Calculated properties

ordered Hf₁.₅Zr₀.₅Ni in Fmm2, orthorhombic; r²SCAN (remark: metallic, and in good metals electrons carry most of the heat); bulk over shear modulus 5.57; longitudinal sound speed 3.82 km/s; transverse sound speed 1.45 km/s; mean sound speed 1.65 km/s; Debye temperature 188 K; minimum lattice thermal conductivity 0.55 W/(m K)